DFT results

compound; symmetry; system; theory; result
Ba2GaAl; R3m; +3% (0001) biaxial strain; HSE06; "energy relative to the unstrained structure 15.00 meV per atom; mean in-plane stress σ_∥ (positive = tensile) 1.836 GPa"
InAlO3; R3m; at a pressure of 3 GPa; r2SCAN; volume 10.7 Å3/atom
HfZr4MoN6; P3m1; -; r²SCAN+SOC; E_f -1.57 eV atom⁻¹
Hf2N2S; I4/mmm; -; r2SCAN; "length of lattice vector a 3.977 Å; c-axis length 12.64 Å; theoretical density 6.928 g cm⁻³; average nearest-neighbor distance ⟨d_NN⟩ 2.184 Å"